Calculated properties

In4NP2As in I-42m was studied in r²SCAN, where its calculated density equals 5.418 g cm⁻³, its avg. NN distance rNN equals 2.353 Å, its lattice parameter a equals 5.731 Å and its c-axis length equals 22.77 Å.
Within HSE06, BaAgLiSe2 in Cmme is found to have a calculated density of 5.424 g cm⁻³, an avg. NN distance rNN of 2.653 Å, a lattice parameter a of 5.876 Å, a unit-cell parameter b of 14.49 Å, a c-axis length of 5.897 Å and an average distance from the Li site to its 2 nearest neighbors of 2.371 Å.
Rb4SnPb3Br12 in I4/m was studied in HSE06, where its calculated density equals 4.294 g cm⁻³, its avg. NN distance rNN equals 3.103 Å, its lattice parameter a equals 11.49 Å, its c-axis length equals 11.95 Å and its average distance from the Rb site to its 8 nearest neighbors equals 3.836 Å.
Within r²SCAN, GeSn2 in P-3m1 is found to have a calculated density of 5.522 g cm⁻³, an avg. NN distance rNN of 2.669 Å, a lattice parameter a of 4.427 Å, a c-axis length of 21.98 Å and an average distance from the Sn site to its 4 nearest neighbors of 2.776 Å.